First-principles data

isolated Ru adatom on one Cu layer pseudomorphic with Ir(111) by PBEsol (remark: the same calculation in r2SCAN+rVV10 missed its lab check on metal adatoms; the adatom is metastable, as it's lower once it enters or rearranges the surface; it's partly embedded in the top layer; the added element's arrangement is assumed) -> Ead, free-atom reference (negative for exothermic adsorption) -4.992 eV